{"formula": "SnAgMg2", "sg": "P4/mmm", "xc": "r2SCAN meta-GGA", "density of states at the Fermi energy including spin-orbit interaction [per eV per atom]": 0.31}
{"formula": "InAuRuLa2", "sg": "P2_1/m", "xc": "r2SCAN meta-GGA", "DOS at E_F [per eV per atom]": 0.54}